Simulation summary

Task: estimate the PET-OMAD-S (machine-learned potential) result for Ga2Al3P3As2 (space group Imm2).
Answer: Debye temperature derived from elastic moduli 398.4 K

Task: estimate the GAM result for monoclinic PbSnSSe (space group P2/m).
Answer: Debye temperature derived from elastic moduli 219.8 K